Within DFT-r2SCAN, AlZnNSe (R3m) is found to have a bulk modulus B0 of 114 GPa.

Within DFT-r2SCAN, AlNb2TiC2 (P6_3/mmc) (fixed TiMo2AlC2 cell) is found to have a bulk modulus B0 of 278 GPa.

Within EAM (force field), NiPdPtFe5 (Amm2) is found to have a bulk modulus B0 of 149 GPa.

Lu2CuO4 (I4/mmm) was studied in MACE-MPA-0 (machine-learned potential), where its bulk modulus B0 equals 160 GPa.

ReTiV2S8 (Pmm2) was studied in rVV10, where its bulk modulus B0 equals 53 GPa.

TiMn2CoO6 (R3) was studied in DFT-PBEsol (remark: doubtful: differences from other cells or methods may come from unequal k-meshes, smearings or other settings), where its bulk modulus B0 equals 129 GPa.

Within DFT-r2SCAN, GaMo3C2 (P6_3/mmc) is found to have a bulk modulus B0 of 233 GPa.

MgSn2P2 (R-3m) was studied in PET-MAD-S 1.6 (machine-learned potential), where its bulk modulus B0 equals 43 GPa.

MnGe2 (I4/mmm) was studied in DFT-r2SCAN (remark: doubtful), where its bulk modulus B0 equals 45 GPa.

Within optB88-vdW, HgCl2 (R-3m) (on the lattice of CdCl2) is found to have a bulk modulus B0 of 30 GPa.

Within DFT-HSE06, AlPS2Se2 (P1) is found to have a bulk modulus B0 of 22 GPa.

Within PET-OMat-S (machine-learned potential), silver aluminium sulfide (P3m1) is found to have a bulk modulus B0 of 76 GPa.

Cs2NaNbOCl5 (I4mm) was studied in SevenNet-0 (machine-learned potential), where its bulk modulus B0 equals 19 GPa.

AlHf5C2 (P-6m2) was studied in PET-OMat-S (machine-learned potential), where its bulk modulus B0 equals 126 GPa.

Zn2HgBeTe4 (R3m) was studied in BEEF-vdW, where its bulk modulus B0 equals 40 GPa.

Within AM05, Rb2NbI6 (Fm-3m) is found to have a bulk modulus B0 of 10 GPa.

TaAlN2O (P4mm) (at 10 gigapascals) was studied in DFT-HSE06, where its bulk modulus B0 equals 124 GPa.

Within PET-OMat-S (machine-learned potential), Al3Cu3Ru (R3m) is found to have a bulk modulus B0 of 123 GPa.

Within MACE-MPA-0 (machine-learned potential), HgAu4Hf (C2/m) (remark: doubtful: it relaxed to a cell whose proportions differ from the given one's by over 8%) is found to have a bulk modulus B0 of 98 GPa.

Sr4Se3 (R-3m) was studied in PET-OMat-S (machine-learned potential), where its bulk modulus B0 equals 26 GPa.

Within PET-OMat-S (machine-learned potential), In2Pt2Mg3 (R-3m) is found to have a bulk modulus B0 of 85 GPa.

Within DFT-PBEsol, GaBN2 (P3m1) is found to have a bulk modulus B0 of 246 GPa.

CuGe2P3 (Imm2) was studied in PET-OMAD-S (machine-learned potential), where its bulk modulus B0 equals 87 GPa. In experiments on CuGe2P3 (E1, F-43m), the bulk modulus is 86.7 GPa.

CuPt6Zr (P4/mmm) was studied in PET-MAD-S 1.6 (machine-learned potential), where its bulk modulus B0 equals 187 GPa.

Within DFT-r2SCAN, Al3Rh4Sc (R-3m) (fixed ScRh4Ga3 cell) is found to have a bulk modulus B0 of 185 GPa.

Within PET-OMAD-S (machine-learned potential), MgRbAs (P4/nmm) is found to have a bulk modulus B0 of 25 GPa.

MoFeB2 (Amm2) was studied in SevenNet-0 (machine-learned potential), where its bulk modulus B0 equals 250 GPa.

LaCdSrBaTe4 (P2/m) was studied in DFT-HSE06, where its bulk modulus B0 equals 33 GPa.

aluminium monoxide (Imm2) was studied in DFT-r2SCAN, where its bulk modulus B0 equals 114 GPa.

Within PET-OMat-S (machine-learned potential), Rb4PtAs2 (R-3m) is found to have a bulk modulus B0 of 14 GPa.

Pt2HfY (P4/mmm) was studied in SOGGA, where its bulk modulus B0 equals 146 GPa.

Within MACE-MPA-0 (machine-learned potential), TaWC2 (Imm2) (on the lattice of TaWN2) is found to have a bulk modulus B0 of 530 GPa.